compound, space group, case, functional, remark, result
HfZrN2, P-6m2, "(11-20) surface, 9.5 Å film", DFT-PBE, -, density of states within about 0.2 eV of the Fermi energy 0.508 states/eV per atom
Al3GaSb4, P3m1, -, r2SCAN+D3(BJ), doubtful: it includes the strain energy of another functional's geometry, formation energy from the elements -0.19 eV atom⁻¹